Compound	Space group	Case	Theory	Remark	Result
Mn at the Σ11 (113)[1-10] STGB in fcc Ir	-	on Ir sites, solute coverage 1.17 atoms/nm²	r²SCAN	-	nearest-neighbor Mn-Ir distance (shortest) 2.53 Å; Mn solute Bader net charge 1.00 e; grain boundary expansion relative to the clean boundary, measured along the boundary normal -0.01 Å; moment on the Mn solute atom 3.46 μB
β-Ga2O3	C2/m, monoclinic	pair made of a nitrogen dopant on an oxygen site and a nitrogen dopant on an oxygen site, charge +2, on the O site with 3 Ga at 1.84 to 1.94 Å, atom: Ga with 3 O at 1.81 to 1.84 Å and 1 N at 1.99 Å, 2.0 Å from the defect	PBEsol ΔSCF on r2SCAN geometries	such values missed their lab check, which had only other elements	Ga 2p XPS chemical shift vs. the equivalent site in the defect-free crystal 0.71 eV; Ga 2p core-level binding energy shift relative to the average over Ga sites in the perfect crystal 0.78 eV
elementary step CH3C(O)NCH2* + * → CH3C(O)NCH* + H* on Rh(111)	-	-	RPBE//rev-vdW-DF2	-	activation energy from the adsorbed reactant 0.79 eV; ETS − E(gas-phase reactant) -0.29 eV
Cl on O's site in a stack of monoclinic HfO2(001) between Ti3AlC(001) electrodes	-	2.2 Å from the electrode's outer plane at interface 1, at a site bonded to 2 Hf + 1 Ti, 7.5×10¹³ per cm²	LAK	one site in one model; the defect moves or rebonds away from this site	defect-induced gain in Bader electrons of the electrode 0.07; charge state of the Cl atom by Bader charge partitioning -0.94 e
amorphous SiO2 network	-	reaction Si-O + HCl → Si-Cl + H-O of one molecule with one Si-O bond, saddle-point geometry for one typical bond, originally r(Si–O) = 1.62 Å, θ(Si–O–Si) = 142°, CN(attacked Si) = 4 O, CN(leaving O) = 2 Si	r2SCAN+rVV10	a learned potential made the glass	ν_imag (rest of the glass frozen) 31 cm-1; interatomic distance from the attacked Si center to the leaving-group O 1.91 Å; Si–Cl_mol distance at the attacked Si 2.39 Å; d(Cl_molecule–H_transferred) 1.82 Å; r(leaving O···transferred H) 1.03 Å
diamond (C)	-	platinum interstitial	DD-RSH-CAM	a lower state may be missing; this method missed its lab check	most positive stable charge 2 e; lowest stable charge state -2 e
N occupying the oxygen site in amorphous 1:1:2 In-Ga-Zn oxide	-	O site with d(O–Zn) = 1.98, 2.13 Å and d(O–In) = 2.11, 2.21 Å in the defect-free cell, εF at CBM, μ = ½E(N2) and ½E(O2)	HISS	a learned potential made the glass; not checked against measurements, and a related check on crystals missed; a single hole may be bound too weakly; one site in one model	E_form, charge state 0 4.84 eV
amorphous H12Si108 (a-Si:H, 10 at.% H)	-	reaction Si-Si + HF → Si-F + H-Si of one molecule with one Si-Si bond, mean value for 2 representative bonds	PBE0-D3(BJ) on r2SCAN+rVV10 geometries	barely checked against measurements; a learned potential made the glass; some cells of the glass have a lower form; probably about 0.2 eV too low, to judge by coupled cluster on molecules; many such bonds gave no path	barrier height ΔE‡ relative to the infinitely separated molecule and glass 1.63 eV
clean (110) facet of Mo	-	reaction MoCl5 → MoCl4* + Cl* at a full inhibitor layer of acetone (bound by acetone → C3H5O* + ½ H2; 4.6 per nm²), 10 Pa gas pressure, 1.54 nm² cell	transition-state theory on rev-vdW-DF2//r2SCAN+rVV10	not checked against measurements; each molecule is taken to wait as the bound ion; from a constrained structure, not a true saddle; the adsorbed precursor is ionized, so this holds only at about one per cell; the inhibitors move aside, over an unknown barrier; the product can fall back, so it assumes a further step that takes 1 s; with estimated vibrations	log10 of the net rate per site in s⁻¹ at 250 °C, ignoring competing reactions -2.4; log10 of the net rate per site in s⁻¹ at 400 °C, ignoring competing reactions -4.9; log10 of the net rate per site in s⁻¹ at 550 °C, ignoring competing reactions -6.5
unsupported (101) slab of rutile SnO2 (space group P42/mnm) containing 6 cation layers	-	with 1 × (3 O → 2 N) substitution on each surface per 27 Å² cell	PBEsol on r2SCAN+rVV10 geometries	not checked against measurements	E_surf (mean of both faces, relative to the crystal and free NH3 and H2O at 0 K) 3.63 J/m^2; energy relative to the bulk rutile (P42/mnm) phase and free NH3 and H2O at 0 K 1025.5 meV per cation; reaction energy per 3 O replaced by 2 N in the bare film, consuming NH3 and releasing H2O (negative if favorable) 3.511 eV; magnitude of the vacuum-level offset between the two faces 0.00 eV
wurtzite GaN with Ca on 16.7% of the cation sites and Hf on 16.7% of the cation sites	-	stress-free, one quasi-random Ga32Ca8Hf8N48 cell, uniform polarization reversal through the layered hexagonal structure	r2SCAN+rVV10	not checked against measurements	energy barrier for polarization reversal 238.1 meV per formula unit; relative energy of the reversed state (initial state = 0, dopants not redistributed) -2.9 meV per formula unit; switched charge density along c divided by two (Ps) 114.4 μC/cm2
amorphous Si3N4 with 4.3 NH2 and 4.3 NH per nm²	-	reaction N-H* + Hf(MeCp)2Me2 → N-Hf(MeCp)2Me* + CH4 (Hf(MeCp)2Me2 = dimethylbis(methylcyclopentadienyl)hafnium) at a full inhibitor layer of acetylacetone (enol) (bound by Hacac + NH2* → C5H7O2* + NH3; 3.4 per nm²), less one molecule per cell,, 1.16 nm² cell, gas at 10 Pa	transition-state theory on rev-vdW-DF2//r2SCAN+rVV10	not checked against measurements; its edge-sharing tetrahedra may be unusually reactive; one patch of a glass that a learned potential made; the slab has a lower form; with estimated vibrations	Arrhenius Ea of the reaction from the adsorbed state at 250 °C 2.46 eV; log10 of the rate constant from the adsorbed state in s⁻¹ at 250 °C -12.4; log10 of the reactive sticking coefficient at 250 °C -24.1